{"formula": "amorphous indium gallium zinc oxide with an atomic ratio of In:Ga:Zn = 4:2:3", "case": "O atom (bonded to 2 In, 1 Ga and 1 Zn at 1.92 to 2.30 Å), no defects, quench #4", "xc": "LAK on r2SCAN geometries", "remark": "such values missed their lab check; a learned potential made the glass", "¹⁷O quadrupole coupling constant (C_Q) [MHz]": 1.83}
{"formula": "diffusion of the Ni self-interstitial along the Σ3 (111)[1-10] symmetric tilt grain boundary in fluorite NiSi2", "xc": "DFT-r2SCAN", "remark": "not checked against measurements", "E_seg relative to the same defect in bulk NiSi2 (negative = bound) [eV]": -1.52}
{"formula": "InGaZnO4 (amorphous, quench rate = 270 K/ps)", "case": "Zn atom (bonded to 4 O at 1.91 to 2.16 Å), no defects, quench #5", "xc": "r2SCAN with semicore states", "remark": "such values missed their lab check; a learned potential made the glass", "⁶⁷Zn NQCC (C_Q) [MHz]": 19.3}
{"formula": "chlorinated monoclinic HfO2(-111), with 9.2 Cl per nm²", "case": "ligand transfer Cl* + BBr3 → Br* + BClBr2, which hands Br to a top Hf atom (originally bonded to 4 O and 3 Cl), 1.31 nm² cell", "xc": "RPBE//r2SCAN+rVV10", "remark": "not checked against measurements; a far lower form of the product probably exists; includes the strain of a crowded layer", "energy of reaction between the separated reactants and the separated products [eV]": 0.01, "reaction energy before product desorption, relative to the separated reactants [eV]": 0.21, "product desorption energy [eV]": -0.19}
{"formula": "hexagonal La2O3", "sg": "No. 164", "case": "Sn-for-La substitution (SnLa)", "xc": "r2SCAN with HSE06 band edges", "remark": "this method missed its lab check", "maximum stable charge state [e]": 1, "minimum stable charge state [e]": -1}
{"formula": "*Mo(NH2)(CO)2 → *Mo(CO)2 + *NH2 on β-Mo2N(001) (Mo/N-terminated)", "xc": "RPBE//rev-vdW-DF2", "remark": "this method puts whole depositions too far uphill; the surface itself rearranges", "reaction energy with each species adsorbed separately [eV]": 0.49}
{"formula": "Cu2O(100) with 5.6 bridging OH/nm² (model of native copper oxide)", "case": "aniline adsorbed, slab cell with a surface area of 1.43 nm²", "xc": "rev-vdW-DF2//r2SCAN+rVV10", "remark": "not checked against measurements", "ΔE_ads for the molecularly adsorbed state (negative = stable) [eV]": -0.76}
{"formula": "gaseous WO2F2", "case": "name: difluorodioxotungsten", "xc": "ωB97M-V//ωB97X-D3(BJ)", "tungsten 5d content of the orbital containing the added electron in the relaxed negative ion [%]": 60, "tungsten 6s content of the orbital containing the added electron in the relaxed negative ion [%]": 15, "fluorine 2p content of the orbital containing the added electron in the relaxed negative ion [%]": 12, "oxygen 2p content of the orbital containing the added electron in the relaxed negative ion [%]": 8, "root-mean-square radius of the excess electron's orbital at the optimized anion geometry [Å]": 1.5}
{"formula": "wurtzite GaN with Zn on 25% of the cation sites and W on 8.33% of the cation sites", "case": "stress-free, one quasi-random Ga32Zn12W4N48 cell", "xc": "DFT-r2SCAN", "remark": "the same calculation in r2SCAN+rVV10 missed its lab check; the gap is narrow, which makes responses unsure", "ε∞,⊥": 6.47, "extraordinary component of the high-frequency dielectric tensor, E ∥ c": 6.62}
{"formula": "Mo5Si3", "sg": "No. 140", "case": "missing Si atom (VSi), Si 4a site", "xc": "RPBE + defect scattering theory", "remark": "not checked against measurements; may not be converged with the cell's size", "direction-averaged residual resistivity per atomic percent in the dilute limit [μΩ cm per at.%]": 15.6}
{"formula": "amorphous SiO2 surface with an OH density of 4.1 nm⁻²", "case": "tetrakis(dimethylamido)titanium adsorbed on a full inhibitor layer of acetic acid (bound by AcOH + OH* → C2H3O2* + H2O; 3.4 per nm²), slab cell with a surface area of 1.45 nm²", "xc": "r2SCAN+rVV10", "remark": "one patch of a glass that a learned potential made; the slab has a lower form", "d(C_mol···H_inh), shortest [Å]": 2.58, "vertical position of the precursor's Ti atom relative to the topmost non-hydrogen atom of the unperturbed layer, positive above [Å]": 1.2, "Q_Bader(adsorbate) [e]": 0.04}
{"formula": "AlCV2", "sg": "No. 194", "case": "interstitial Cu (Cu_{i}) diffusion", "xc": "optB86b-vdW on r2SCAN geometries", "remark": "not checked against measurements", "in-plane migration barrier, (001) plane [eV]": 0.68, "upper bound on the barrier to 3D long-range migration, Em [eV]": 7.03, "formation energy of the highest transition state for Cu migration, referenced to bulk Cu [eV]": 2.69}
{"formula": "nitrogen-on-oxygen substitutional defect in amorphous indium-gallium-zinc oxide (In:Ga:Zn molar ratio of 10:1:1)", "case": "3-fold O site, pre-defect bonds to In of 2.01/2.12/2.14 Å", "xc": "DFT-HSE06", "remark": "a learned potential made the glass; not checked against measurements, and a related check on crystals missed; a single hole may be bound too weakly; one site in one model", "effective electron correlation energy (U) [eV]": 0.19}
{"formula": "extra Co atom in fluorosilicate glass (SiOF) with 7% F", "case": "q = +2, midgap Fermi level, mean over the most stable site in each supercell", "xc": "DD-PBE0 on r2SCAN geometries", "remark": "not checked against measurements; the glass is a bond-switching model", "solution energy relative to a free Co atom [eV]": -1.62}
{"formula": "interstitial Li at the 180° domain wall on (010) in polar orthorhombic (Pca21) Hf0.5Zr0.5O2", "case": "wall propagation by O passage through the cation plane, tetragonal mode flipped with zero polar-layer shift (local Pbca stacking), (001)-layered cations, defect charge +1, located at (0, 0, 0.5) of the nonpolar prototype cell, areal defect density 1/(53 Å²)", "xc": "PBEsol on r2SCAN+rVV10 geometries", "remark": "not checked against measurements; uncorrected for its images' field, which can attract the wall", "activation energy of the single wall step that crosses the defect, taken in the easier direction [eV]": 0.749, "barrier to the wall stepping through the defect in the less favourable direction [eV]": 0.775, "overall activation energy for the domain wall to cross the defect, easier direction [eV]": 0.873, "overall energy barrier for the domain wall to pass the defect, harder direction [eV]": 0.873}
{"formula": "layered hexagonal Ga0.75Sc0.25N alloyed with Y (4.17% of the cation sublattice), flat layers imposed", "case": "zero external stress, random alloy modelled by one Ga34Sc12Y2N48 SQS", "xc": "DFT-PBEsol", "remark": "not checked against measurements", "energy relative to the wurtzite phase [meV per formula unit]": 221.6}
{"formula": "amorphous indium gallium zinc oxide with an atomic ratio of In:Ga:Zn = 3:1:1", "case": "In atom (bonded to 6 O; to 5 O without the defect; 2.70 Å from the defect) at interstitial H (charge -1; as H on metal; nearest metals Zn at 1.6 Å, Zn at 1.7 Å, In at 2.6 Å, In at 2.7 Å and In at 3.5 Å)", "xc": "LAK on r2SCAN geometries", "remark": "such values missed their lab check, which had only other elements; a learned potential made the glass; usually not the lowest form at this charge; includes a lasting rearrangement of the glass", "C_Q (e²qQ/h) of ¹¹⁵In [MHz]": -263}
{"formula": "amorphous Ta2O5 with 4.7 OH per nm²", "case": "reaction O-H* + MoO2Cl2 → O-MoO2Cl* + HCl at a full inhibitor layer of (dimethylamino)trimethylsilane (bound by SiMe3(NMe2) + H* → SiC3H9* + C2H7N; 3.9 per nm²), less one molecule per cell,, 1.27 nm² cell, gas at 10 Pa", "xc": "transition-state theory on HSE06-D3(BJ)//r2SCAN+rVV10", "remark": "not checked against measurements; one patch of a glass that a learned potential made; the slab has a lower form; with estimated vibrations", "common logarithm of the net per-site reaction rate in s⁻¹ at 250 °C, competition from other reactions ignored": 1.0, "common logarithm of the net per-site reaction rate in s⁻¹ at 400 °C, competition from other reactions ignored": 0.7, "common logarithm of the net per-site reaction rate in s⁻¹ at 550 °C, competition from other reactions ignored": 0.5}
{"formula": "clean Mo(110)", "case": "reaction MoCl5 → MoCl4* + Cl* at a full inhibitor layer of aniline (bound by aniline → C6H6N* + ½ H2; 2.6 per nm²), A = 1.54 nm², P = 10 Pa", "xc": "transition-state theory on rev-vdW-DF2//r2SCAN+rVV10", "remark": "not checked against measurements; each molecule is taken to wait as the bound ion; from a constrained structure, not a true saddle; the adsorbed precursor is ionized, so this holds only at about one per cell; the inhibitors move aside, over an unknown barrier; the top may be a constrained point on the way into the layer; with estimated vibrations", "lg(k/s⁻¹) for the reaction starting from the adsorbed state, 400 °C": -4.3}
{"formula": "4H-SiC", "sg": "P63mc", "case": "Fe on Si's site, 4H polytype, hexagonal (h) Si site, neutral, averaged over directions", "xc": "HSE06 (partly with r2SCAN force constants) + T-matrix and Boltzmann transport", "remark": "the same calculation in r2SCAN missed its lab check; from a small supercell, whose images affect the defect strongly", "defect density threshold for 10% suppression of κph at T = 300 K [cm^-3]": 8.1e+18, "defect density threshold for 50% suppression of κph at T = 300 K [cm^-3]": 1.6e+20}
{"formula": "gas-phase dissociative electron attachment e⁻ + SiMe2F → SiMe2 + F⁻", "xc": "PBE0-D3(BJ)//ωB97X-D3(BJ)", "remark": "not checked against measurements", "0 K thermochemical threshold energy [eV]": 2.32}
{"formula": "rhombohedral LiNbO3", "sg": "No. 161", "case": "Si-for-Li substitution (SiLi)", "xc": "r2SCAN with HSE06 band edges + a polaron self-interaction correction", "remark": "such peaks were too low in GaN", "peak photon energy emitted if hole capture by the +2 charge state is radiative [eV]": 3.66}
{"formula": "LuSi", "sg": "No. 63", "case": "stoichiometric compound", "xc": "PBEsol + transition-state theory with r2SCAN vibrations", "remark": "the same calculation in r2SCAN missed its lab check on diffusion in compounds; a lower path may exist", "Ea of the net-transport (non-tracer) diffusivity of Si along a at 300 °C [eV]": 4.60, "log10 D_Si (cm²/s) at 100 °C, ∥ a, net transport, not tracer": -62.0, "log10 D_Si (cm²/s) at 300 °C, ∥ a, net transport, not tracer": -40.2, "log10 D_Si (cm²/s) at 400 °C, ∥ a, net transport, not tracer": -34.2}
{"formula": "gas-phase dissociation GaCl3(AsH3)⁺ (in loosely held pieces) → GaCl2(AsH3) + Cl⁺", "xc": "ωB97M-V//ωB97X-D3(BJ)", "remark": "not checked against measurements; DFT may falsely share the charge between the ion's pieces", "energy of dissociation at 0 K [eV]": 7.69}
{"formula": "β-Si3N4(0001) with a NH2 coverage of 6.0 nm⁻² and a NH coverage of 6.0 nm⁻²", "case": "etch step (*N)2SiF2 + CH2F2(g) → (*N)SiF3 + *N(CH2F) (CH2F2 breaking the Si-N back bond; once the site has reacted with 1 HF; the site also has a dative bond to *NH2), A = 1.50 nm² per surface cell", "xc": "r2SCAN+rVV10", "remark": "this method missed its lab check on barriers", "activation energy from the adsorbed state [eV]": 2.74, "transition state energy with respect to the separated reactants [eV]": 2.34, "reverse activation energy [eV]": 2.55}
{"formula": "disordered RuO2 on Ru(0001) with an OH density of 3.8 nm⁻² (ruthenium native-oxide model)", "case": "reaction O-H* + HfCl4 → O-HfCl3* + HCl at a full inhibitor layer of (dimethylamino)trimethylsilane (bound by SiMe3(NMe2) + H* → SiC3H9* + C2H7N; 2.5 per nm²), slab cell with a surface area of 1.57 nm²", "xc": "r2SCAN+rVV10", "remark": "not checked against measurements; one patch of a glass that a learned potential made; other bonds change too; the inhibitors move aside, over an unknown barrier", "E(separated products) − E(separated reactants) [eV]": -1.16}
{"formula": "sinoite (N2OSi2)", "case": "missing O atom (VO), spin magnetic moments of 0 and 1 μB in charge states 0 and -1, respectively", "xc": "HSE06 + one-dimensional multiphonon theory", "remark": "such values missed their lab check badly, and real capture can be far faster", "direct multiphonon electron capture cross-section at 300 K, charge state 0 [cm²]": 4.3e-16, "direct multiphonon electron capture cross-section at 150 K, charge state 0 [cm²]": 6.5e-16, "direct multiphonon electron capture cross-section at 450 K, charge state 0 [cm²]": 3.2e-16, "Cn (300 K, direct multiphonon capture, defect charge q = 0 before capture) [cm³/s]": 7.5e-09, "local Arrhenius activation energy of the electron-capture cross-section σn at about 300 K, trap charge 0 before capture [eV]": -0.02}
{"formula": "antipolar o-ZrO2 (Pbca) with 3.12% Mg cation substitution compensated by 1.56% vacancies on the O sublattice", "case": "in-plane cell vectors of the polar phase's (001) plane scaled by -1% biaxial strain, own orientation of lowest energy, one special quasi-random Zr31MgO63 cell", "xc": "HSE06 on r2SCAN+rVV10 geometries", "remark": "not checked against measurements", "calculated energy band gap (counting any defect levels) [eV]": 5.2}
{"formula": "MoNi3", "sg": "No. 59", "case": "cell chosen so that a < b", "xc": "RPBE", "remark": "not checked against measurements", "squared Drude plasma frequency (ħω_p)² along a [eV²]": 6.79, "bb component of the squared intraband plasma frequency, (ħω_p,bb)² [eV²]": 28.5, "cc component of the squared intraband plasma frequency, (ħω_p,cc)² [eV²]": 5.21}
{"formula": "6-atom platinum nucleus on the surface of monolayer MoS2", "case": "without surface reaction", "xc": "rev-vdW-DF2", "remark": "the same calculation in r2SCAN+rVV10 missed its lab check", "energy of the heaped or upright form less the flat-lying form [eV]": -1.11}
{"formula": "OH-terminated amorphous Al2O3 (7.2 OH nm⁻²)", "case": "surface Al atom (bonded to 3 O, and to C of the adsorbate; 0.8 Å below the adsorbate-free surface's top heavy atom) beside intact adsorbed CF2, surface coverage 0.90 nm⁻²", "xc": "PBEsol ΔSCF on r2SCAN+rVV10 geometries", "remark": "its lab check passed, but had no case like this; one small patch, and a learned potential made the glass; the surface is metastable, as it has a lower form; at best metastable, as a reacted form is lower; a bond of the surface opens", "XPS chemical shift of Al 2p3/2 from the substrate component [eV]": -0.35}
{"formula": "stack of amorphous SiO2 between Ru(0001) electrodes with 1.1 extra O atoms/nm²", "case": "the stack's interface 1", "xc": "DFT-HSE06", "remark": "one small model of the interface; run without spin; this method failed its lab check", "electron Schottky barrier height at the metal/oxide interface [eV]": 3.34}